Q: What does HSE06 ΔSCF on r2SCAN+rVV10 geometries give for a Ru atom (bonded to 3 O of the surface) of the adsorbed product of the step O-H* + O-Ru(EtCp)* → (O)2Ru* + EtCpH (earlier: Ru(EtCp)(dmpd) binds at O-H and loses dmpd as Hdmpd; dmpd = 2,4-dimethylpentadienyl) on amorphous SiO2 with 4.1 OH per nm² (coverage 0.69 per nm²) (remark: not checked against measurements; one small patch, and a learned potential made the glass; the surface is metastable, as it has a lower form; the product may have lower forms; less sure, as electrons probably drifted into a level that the hole pulls down; about the mean of a spin-split line; functionals disagree widely; less sure for a transition metal in a compound)?
A: The core-level Ru 3d5/2 binding-energy shift (relative to Ru bonded to 10 C in gaseous Ru(EtCp)(dmpd)) is 3.59 eV.

Q: What does r2SCAN + one-dimensional multiphonon theory with HSE06 coupling give for Co on Ga's site in β-Ga2O3 [C2/m] (on the Ga site with 6 O neighbours at a mean 2.00 Å, net spin 0 μB at charge 0 and 1 μB at charge -1, in a metastable form at charge -1) (remark: the spin is unsure; a lower electronic state was found; a real capture probably passes through an excited state; other routes probably dominate; depends on where the coupling is taken; such values missed their lab check badly, and real capture can be far faster)?
A: The direct multiphonon capture cross-section at 300 K (electron capture at charge 0) is 1.2e-21 cm².

Task: estimate the PBEsol ΔSCF on r2SCAN+rVV10 geometries result for an N atom (in H3N2; bonded to 2 H and N, and to Ge of the surface) of the adsorbed product of the step N2H4 → NHNH2* + H* (N2H4 dissociates at a bond to H) on p(2×2) asymmetric-dimer reconstruction of clean Ge(100) (surface coverage 0.78 nm⁻²) (remark: the product may have lower forms).
Answer: core-level N 1s binding energy (from the vacuum level of the adsorbate-free surface, calibrated to one measured line) 405.97 eV

Task: estimate the HSE06 at r2SCAN's lattice result for a complex of a Si monovacancy and Ge-site P in zinc-blende SiGe (ordered alloy, charge state -1, C_3v symmetry) (remark: the ground state's spin is unsure; another spin is lower in r2SCAN).
Answer: mean distance from P to 3 Si neighbours (for the defect's P, 64-site cell, one k-point) 2.304 Å

Task: estimate the binary-encounter-Bethe (BEB) theory on G0W0 levels//ωB97X-D3(BJ) result for gaseous V(NtBu)I3 (name: (tert-butylimido)triiodovanadium) (remark: not checked against measurements).
Answer: total electron-impact ionization cross section at 70 eV 33.4 Å², total electron-impact ionization cross section at 100 eV 31.5 Å², total electron-impact ionization cross section at 200 eV 24.0 Å², total electron-impact ionization cross section at 500 eV 13.7 Å² and total electron-impact ionization cross section at 1000 eV 8.19 Å²

Task: estimate the r2SCAN result for an In atom (with a share of the trapped electrons; neighbours O at 2.14, 2.20, 2.24 and 2.36 Å; H at 2.03 Å; nearest metal In at 2.89 Å; 1.85 Å from the defect) at an O vacancy with one H 2.6 Å away (charge -1; as H on metal; the missing O was bonded to 2 In and 2 Zn; the metals nearest to the vacant site are In at 1.6 Å, In at 1.9 Å, Zn at 2.6 Å, Zn at 2.7 Å and Zn at 2.9 Å) in amorphous InGaZnO_x (In/Ga/Zn molar ratio 5/1/6) (remark: a learned potential made the glass; it may ionize in a larger cell; metals trap two of the electrons, and in HSE06 such forms are almost never as stable as charge +1).
Answer: gain of s electrons in the atom's sphere (relative to the same atom without the defect) 0.06

Q: What does HSE06 ΔSCF on r2SCAN+rVV10 geometries give for a surface Zr atom (bonded to 6 O, and to N of the adsorbate; 1.5 Å below the adsorbate-free surface's top heavy atom) beside the adsorbed product of the step O-Hf(NMe2)3* + H2O → O-Hf(NMe2)2(OH)* + HNMe2 (earlier: Hf(NMe2)4 binds at O-H and loses NMe2 as HNMe2) on hydroxylated monoclinic ZrO2(-111), with 4.5 bridging OH per nm² (coverage 0.75 per nm²) (remark: its lab check passed, but had no case like this; the product may have lower forms; less sure for a transition metal in a compound)?
A: The core-level Zr 3d5/2 binding-energy shift (relative to the substrate's own line) is -0.06 eV.

Task: estimate the ωB97M-V//ωB97X-D3(BJ) result for the gas-phase dissociation Y(NMe2)2(OH)⁻ → Y(NMe2)(OH) + NMe2⁻ (remark: not checked against measurements).
Answer: dissociation energy at 0 K 3.35 eV

Q: What does LAK on r2SCAN geometries give for an O atom (bonded to 1 In and 2 Ga; 3.50 Å from the defect) at an O vacancy with one H 2.9 Å away (charge -1; as H on metal; the missing O was bonded to 2 In and 2 Ga; the metals nearest to the vacant site are Zn at 0.9 Å, In at 2.2 Å, In at 2.4 Å, Ga at 2.6 Å and Zn at 3.4 Å) in amorphous InGaZnO_x (In/Ga/Zn molar ratio 2/3/1) (remark: such values missed their lab check; a learned potential made the glass; metals trap two of the electrons, and in HSE06 such forms are almost never as stable as charge +1)?
A: The quadrupole coupling C_Q of ¹⁷O is 5.68 MHz.

Q: What does DD-RSH-CAM give for Al-site Sr in cubic GaAl3P4 [P-43m] (ordered phase of the alloy)?
A: The distance from the Sr atom to its nearest neighbour, P (charge +1) is 2.82 Å, the displacement of the Sr atom from the lattice site (charge +1) is 0.50 Å, the distance from the Sr atom to its nearest neighbour, P (charge 0) is 2.78 Å, the displacement of the Sr atom from the lattice site (charge 0) is 0.41 Å, the distance from the Sr atom to its nearest neighbour, P (charge -1) is 2.77 Å and the displacement of the Sr atom from the lattice site (charge -1) is 0.08 Å.

Q: What does r2SCAN on r2SCAN+rVV10 geometries give for a surface Hf atom (bonded to 6 O, and to O of the adsorbate; 1.6 Å below the adsorbate-free surface's top heavy atom) beside the adsorbed product of the step O-H* + O-Zr(OH)3* → (O)2Zr(OH)2* + H2O (earlier: ZrCl4 binds at O-H and loses Cl as HCl, then H2O replaces the grafted group's Cl with OH, releasing HCl (three times)) on (-111)-oriented monoclinic HfO2 after surface hydroxylation (2.3 × 10¹⁴ terminal and 2.3 × 10¹⁴ bridging OH groups/cm²) (surface coverage 0.76 nm⁻²) (remark: the product may have lower forms)?
A: The Bader charge of Hf (ground state) is 2.65 e and the Bader charge of Hf (with the core hole, counting its charge) is 2.79 e.

Q: What does r2SCAN + transition-state theory give for Cl interstitial in an amorphous In-Ga mixed oxide (In:Ga = 1:5 by moles of metal) (site mean) (remark: a learned potential made the glass; not checked against measurements; a lower hop is often missed; one hop doesn't show how mobile it is)?
A: The log10 of the lowest-barrier hop's rate per second (charge -1, Cl moves to another place, at 100 °C) is -3.7, the log10 of the lowest-barrier hop's rate per second (charge -1, Cl moves to another place, at 250 °C) is 1.1 and the log10 of the lowest-barrier hop's rate per second (charge -1, Cl moves to another place, at 400 °C) is 3.7.

Q: What does RPBE at r2SCAN's lattice give for a complex of Al-site Zn and Al-site Si in sapphire (alumina) (C1 geometry, q = +1)?
A: The mean distance from Si to 3 O neighbours (for the defect's Si) is 1.760 Å.

Task: estimate the DD-RSH-CAM result for Al-site La in cubic Al4Sb3As [P-43m] (ordered phase of the alloy).
Answer: only stable charge 0.00 e

Task: estimate the PBEsol on r2SCAN geometries result for Cd diffusing by the vacancy mechanism in trigonal ditungsten carbide [P-31m] (substituting for W, as a complex with a vacant W site) (remark: the same calculation in r2SCAN missed its lab check).
Answer: activation energy of diffusion at a fixed vacancy concentration 3.04 eV

Task: estimate the RPBE on rescaled r2SCAN geometries result for cleavage through a sheet of Ca on Ir sites in the (111) plane of Ir [Fm-3m] (3.91 Ca per nm² or 1 per 4 primitive cells of the plane, neutral cell, cut between atomic planes 2.22 Å apart) (remark: not checked against measurements).
Answer: change in the rigid work of separation per Ca atom (from the pure crystal's) -0.56 eV, peak traction (in rigid separation, estimated at r2SCAN's peak opening) 32.0 GPa and relative change in the peak traction (from the pure crystal's, estimated at r2SCAN's peak opening) -14.4 %

Q: What does ωB97X-D3(BJ) give for the Ti(CH3)Cl3···HN(CH3)2 reactant complex on the gas-phase protonolysis pathway to Ti(N(CH3)2)Cl3 + CH4 (calculated as a singlet)?
A: The entropy at 298 K and 1 bar relative to the separated reactants is -172.8 J/(mol K) and the total Hirshfeld charge on the first reactant's atoms is -0.24 e.

Task: estimate the r2SCAN+rVV10 result for polar orthorhombic (Pca21) Hf0.5Zr0.5O2 with Y on 12.5% of the cation sites and F on 6.25% of the anion sites (stress-free, one quasi-random Hf14Zr14Y4O60F4 cell, uniform polarization reversal with oxygen crossing the cation planes, through Pbcm).
Answer: mean travel of the anions relative to the cations 0.727 Å and effective charge of an anion over its travel -1.89 e

Q: What does BEEF-vdW on rev-vdW-DF2 geometries give for an ordered monolayer of the carboxylic acid C7HF5O2 (R-COOH → RCOO* + ½ H2, R = pentafluorophenyl) on clean Ru(0001) (3.17 molecules/nm², 2 per cell) (remark: this kind of calculation missed its lab check; such changes were mostly too negative)?
A: The change in work function on coating is 0.14 eV.

Task: estimate the ωB97M-V/SMD//B3LYP-D4 result for oxidation of the Si-H bond of Si(SiH3)2F-H by H2O2 in F⁻-containing aqueous solution, Si(SiH3)2F-H modelling Si (nonconcerted oxidation, 3 additional explicit H₂O, 1 M preformed etchant complex) (remark: this method missed its lab check; no saddle was found, so a constrained structure stands in for it).
Answer: electronic energy of the first transition state relative to the separated reactants (Si-O forms and H transfer) -12.5 kJ/mol

Q: What does RPBE//rev-vdW-DF2 give for atomic I adsorbed on δ-Ni2Si(100) (indexed with b < a < c, Ni termination) pre-dosed to 13.4 Si per nm² (slab cell with a surface area of 1.05 nm²) (remark: the same calculation in rev-vdW-DF2 missed its lab check on clean surfaces; the surface itself rearranges)?
A: The adsorption energy (negative if bound) is -2.37 eV and the change in adsorption energy from the clean surface (positive if weaker) is 0.17 eV.

Q: What does HISS give for a Ga vacancy near the Al2SiO5/GaN(0001) interface (GaN (0001) Ga-face against Al2SiO5, interface 1, 3.5 Å into GaN, site bonded to 4 N) (remark: one site in one model; the same calculation in HSE06 missed its lab check)?
A: The transition level above valence band of GaN (-2/-3) is 2.90 eV.

Q: What does HSE06 give for a complex of a substitutional Te atom and a substitutional Sn atom in silicon (charge +1, spin 1/2, about C3v symmetry, nucleus: Si with 4 Si at 2.35 to 2.36 Å, 3.62 Å from the atom with the most spin, mean of 6 alike) (remark: probably depends on the cell's size; the isotropic part lacks core polarization)?
A: The isotropic ²⁹Si hyperfine coupling a is -9.68 MHz and the axial ²⁹Si hyperfine coupling b (A∥ = a + 2b) is -0.45 MHz.

Q: What does rev-vdW-DF2//r2SCAN+rVV10 give for the etch step *W + *NH2 + HF(g) → *W-F + NH3(g) (HF turning NH2 into NH3; once the site has reacted with 2 HF) on bare tetragonal W2N(001), of the β-Mo2N type (1.46 nm² slab cell) (remark: not checked against measurements; its electronic state is in doubt; the surface is metastable, as it has a lower form)?
A: The activation barrier (from the adsorbed state) is 0.70 eV, the transition-state energy (relative to the separated reactants) is -0.02 eV and the reverse barrier (from the adsorbed products) is 1.26 eV.

Q: What does HSE06 give for C replacing O, plus added H, near the interface of an amorphous SiO2 layer on amorphous InGaZnO4 (at a depth of 1.2 Å in amorphous SiO2 from interface 1) (remark: one site in one model; the passivant doesn't stay bonded at the defect; the defect moves or rebonds away from this site; this method missed its lab check)?
A: The isotropic In-115 hyperfine coupling of the atom with the most spin (charge state +4) is 10125.3 MHz.

Q: What does r2SCAN give for the zinc impurity at the asymmetric Σ9 CSL boundary on (111)/(-1-15), tilted about [1-10], in fcc Cu (one solute per 1.00 nm² of boundary area) (remark: this method missed its lab check)?
A: The segregation energy from a substitutional site in bulk Cu (negative if bound) (most stable site) is -0.12 eV.

Task: estimate the r2SCAN result for tetragonal titanium dioxide [P4_2/mnm] (rutile-type structure, shear on (010) along [001], other stresses relaxed) (remark: past the first instability in r2SCAN).
Answer: strain normal to the plane (at 3.5% shear strain) 0.1 %, strain normal to the plane (at 7% shear strain) 0.4 %, strain normal to the plane (at 10.5% shear strain) 0.7 %, strain normal to the plane (at 14% shear strain) 1.3 %, strain normal to the plane (at 17.5% shear strain) 1.9 % and strain normal to the plane (at 21% shear strain) 2.7 %

Task: estimate the HSE06 ΔSCF on r2SCAN geometries result for an In atom (with a share of the trapped electrons; neighbours O at 2.10, 2.10 and 2.14 Å; nearest metal In at 2.84 Å; 1.42 Å from the defect) at an O vacancy (charge 0; the missing O was bonded to 4 In; nearest metals In at 1.4 Å, In at 2.0 Å, In at 2.4 Å, In at 2.8 Å and Zn at 3.7 Å) in amorphous In-Zn oxide (In:Zn = 2:1) (remark: not checked against measurements; a learned potential made the glass).
Answer: core-level In 3d binding-energy shift (relative to its element's mean in the defect-free film) 0.12 eV

Q: What does r2SCAN on HSE06 geometries give for Ga-site Ir in gallium nitride (charge -1, spin 3/2, about C3v symmetry, nucleus: Ir with 4 N at 2.11 to 2.14 Å, part of the defect and with the most spin)?
A: The net spin on the atom (in its Voronoi cell) is 1.932 electrons.

Task: estimate the r2SCAN+rVV10 result for a t-HfO2 (101) slab in vacuum (P42/nmc, 6 cation layers) (Miller indices based on a 3.6 × 3.6 × 5.2 Å unit cell, unpassivated, 2 Lu_Hf + 1 V_O per 45 Å² cell, Lu in the surface cation layer) (remark: not checked against measurements; the doped film is only metastable).
Answer: mean change on doping in the bond vectors of cation layer 1 (counted from the face near the dopants) 0.41 Å, mean change on doping in the bond vectors of cation layer 2 (counted from the face near the dopants) 0.42 Å, mean change on doping in the bond vectors of cation layer 3 (counted from the face near the dopants) 0.11 Å, mean change on doping in the bond vectors of cation layer 4 (counted from the face near the dopants) 0.04 Å, mean change on doping in the bond vectors of cation layer 5 (counted from the face near the dopants) 0.02 Å and mean change on doping in the bond vectors of cation layer 6 (counted from the face near the dopants) 0.02 Å

Q: What does r2SCAN on HSE06 geometries give for Si-site Hg in beta-silicon nitride [P6_3/m] (charge -3, spin 1/2, about Cs symmetry, nucleus: Hg with 3 N at 2.21 to 2.42 Å, part of the defect and with the most spin) (remark: this charge is never the stable one; the isotropic part lacks core polarization)?
A: The isotropic ¹⁹⁹Hg hyperfine coupling a is 20493 MHz and the axial ¹⁹⁹Hg hyperfine coupling b (A∥ = a + 2b) is 128 MHz.

Q: What does transition-state theory with Eckart tunneling on PBE0-D3(BJ)//ωB97X-D3(BJ) give for WOF4 + BCl3 → WOClF3 + BCl2F (gas-phase ligand exchange) (remark: not checked against measurements)?
A: The log10 of the rate constant in cm³ molecule⁻¹ s⁻¹ (100 °C, high-pressure limit) is -17.9, the log10 of the rate constant in cm³ molecule⁻¹ s⁻¹ (200 °C, high-pressure limit) is -17.2, the log10 of the rate constant in cm³ molecule⁻¹ s⁻¹ (300 °C, high-pressure limit) is -16.7 and the log10 of the rate constant in cm³ molecule⁻¹ s⁻¹ (400 °C, high-pressure limit) is -16.4.